* α-LiAlH₄ (P2₁/c): r²SCAN F_vib including zero-point energy at 50 K 144 meV atom⁻¹, F_vib including zero-point energy at 100 K 143 meV atom⁻¹, F_vib including zero-point energy at 200 K 137 meV atom⁻¹, F_vib including zero-point energy at 298 K 127 meV atom⁻¹, F_vib including zero-point energy at 600 K 69 meV atom⁻¹, F_vib including zero-point energy at 1000 K -50 meV atom⁻¹
* MgGa2S4 (R-3m): r²SCAN+rVV10 F_vib including zero-point energy at 50 K 44 meV atom⁻¹, F_vib including zero-point energy at 100 K 41 meV atom⁻¹, F_vib including zero-point energy at 200 K 27 meV atom⁻¹, F_vib including zero-point energy at 298 K 4 meV atom⁻¹, F_vib including zero-point energy at 600 K -107 meV atom⁻¹, F_vib including zero-point energy at 1000 K -313 meV atom⁻¹
* TaW₃ (Immm): r²SCAN F_vib including zero-point energy at 50 K 30 meV atom⁻¹, F_vib including zero-point energy at 100 K 27 meV atom⁻¹, F_vib including zero-point energy at 200 K 9 meV atom⁻¹, F_vib including zero-point energy at 298 K -19 meV atom⁻¹, F_vib including zero-point energy at 600 K -150 meV atom⁻¹, F_vib including zero-point energy at 1000 K -384 meV atom⁻¹
* NaGeO(AsO₄) (C2/c): r²SCAN F_vib including zero-point energy at 50 K 75 meV atom⁻¹, F_vib including zero-point energy at 100 K 74 meV atom⁻¹, F_vib including zero-point energy at 200 K 66 meV atom⁻¹, F_vib including zero-point energy at 298 K 52 meV atom⁻¹, F_vib including zero-point energy at 600 K -28 meV atom⁻¹, F_vib including zero-point energy at 1000 K -187 meV atom⁻¹
* Pu(SeO₃)₂ (P2₁/c): r²SCAN F_vib including zero-point energy at 50 K 64 meV atom⁻¹, F_vib including zero-point energy at 100 K 61 meV atom⁻¹, F_vib including zero-point energy at 200 K 50 meV atom⁻¹, F_vib including zero-point energy at 298 K 30 meV atom⁻¹, F_vib including zero-point energy at 600 K -67 meV atom⁻¹, F_vib including zero-point energy at 1000 K -250 meV atom⁻¹
* ordered CuSiAs₀.₅P₁.₅ (C2): r²SCAN F_vib including zero-point energy at 50 K 47 meV atom⁻¹, F_vib including zero-point energy at 100 K 44 meV atom⁻¹, F_vib including zero-point energy at 200 K 31 meV atom⁻¹, F_vib including zero-point energy at 298 K 9 meV atom⁻¹, F_vib including zero-point energy at 600 K -100 meV atom⁻¹, F_vib including zero-point energy at 1000 K -302 meV atom⁻¹
* GaAs (P4₂/mnm): r²SCAN+rVV10 F_vib including zero-point energy at 50 K 33 meV atom⁻¹, F_vib including zero-point energy at 100 K 29 meV atom⁻¹, F_vib including zero-point energy at 200 K 10 meV atom⁻¹, F_vib including zero-point energy at 298 K -20 meV atom⁻¹, F_vib including zero-point energy at 600 K -153 meV atom⁻¹, F_vib including zero-point energy at 1000 K -388 meV atom⁻¹
* MgAl₂TeSe₃ (P1): r²SCAN+rVV10 F_vib including zero-point energy at 50 K 36 meV atom⁻¹, F_vib including zero-point energy at 100 K 32 meV atom⁻¹, F_vib including zero-point energy at 200 K 13 meV atom⁻¹, F_vib including zero-point energy at 298 K -17 meV atom⁻¹, F_vib including zero-point energy at 600 K -148 meV atom⁻¹, F_vib including zero-point energy at 1000 K -380 meV atom⁻¹
* SrZn5 (P6/mmm): r²SCAN F_vib including zero-point energy at 50 K 22 meV atom⁻¹, F_vib including zero-point energy at 100 K 16 meV atom⁻¹, F_vib including zero-point energy at 200 K -8 meV atom⁻¹, F_vib including zero-point energy at 298 K -44 meV atom⁻¹, F_vib including zero-point energy at 600 K -200 meV atom⁻¹, F_vib including zero-point energy at 1000 K -466 meV atom⁻¹
* SiAsTe₃ (R3̄): r²SCAN+rVV10 F_vib including zero-point energy at 50 K 26 meV atom⁻¹, F_vib including zero-point energy at 100 K 19 meV atom⁻¹, F_vib including zero-point energy at 200 K -8 meV atom⁻¹, F_vib including zero-point energy at 298 K -45 meV atom⁻¹, F_vib including zero-point energy at 600 K -203 meV atom⁻¹, F_vib including zero-point energy at 1000 K -472 meV atom⁻¹
* ScO₂ (C2/m): r²SCAN F_vib including zero-point energy at 50 K 75 meV atom⁻¹, F_vib including zero-point energy at 100 K 74 meV atom⁻¹, F_vib including zero-point energy at 200 K 69 meV atom⁻¹, F_vib including zero-point energy at 298 K 57 meV atom⁻¹, F_vib including zero-point energy at 600 K -13 meV atom⁻¹, F_vib including zero-point energy at 1000 K -162 meV atom⁻¹
* CoPO₄ (Pna2₁): r²SCAN+U F_vib including zero-point energy at 50 K 88 meV atom⁻¹, F_vib including zero-point energy at 100 K 86 meV atom⁻¹, F_vib including zero-point energy at 200 K 76 meV atom⁻¹, F_vib including zero-point energy at 298 K 59 meV atom⁻¹, F_vib including zero-point energy at 600 K -23 meV atom⁻¹, F_vib including zero-point energy at 1000 K -183 meV atom⁻¹